First-principles data

Y2CdP2Br2 [R3m] was studied in DFT (r2SCAN), where its formation energy equals -1.38 eV per atom. Within RPBE, cubic LiI(110) [#225] (8.4 Å thick film) is found to have an ionization energy of 5.87 eV. Experiment gives LiI (Fm-3m) an ionisation energy of 7.3 eV (photoemission threshold). Within DFT (r2SCAN), orthorhombic PdIrSi<sub>2</sub>(100) [#31] (5.2 Å thick film) is found to have a density of states within about 0.4 eV of the Fermi level of 0.349 states/eV per atom. Within HSE06@PBE, trigonal SnO<sub>2</sub>(0001) [#154] (8.5 Å thick film) is found to have a theoretical smallest direct gap of 3.341 eV. In experiments on bulk SnO2 (P42/mnm), the band gap is 3.47 eV (298 K).